Simulation summary

UBN [Cmcm, No. 63]
functional: r2SCAN meta-GGA
E_f: -1.22 eV per atom

Hf2Be4O [P-6m2, No. 187]
functional: r2SCAN meta-GGA
cell volume per atom: 11.8 Å3/atom

MgFeNi2B2 [P62, No. 171]
functional: r2SCAN meta-GGA
net magnetization: 0.00 μB/atom

Cs2Ti2As2O [C2/m, No. 12]
functional: r2SCAN meta-GGA
remark: the magnetic order is undecided
maximum atomic magnetic moment μ_max: 0.57 Bohr magnetons
net magnetization: 0.00 T
absolute value of the spin polarization at E_F: 0.0 %
energy by which FM order is favored over the best competing order: -2 meV per magnetic atom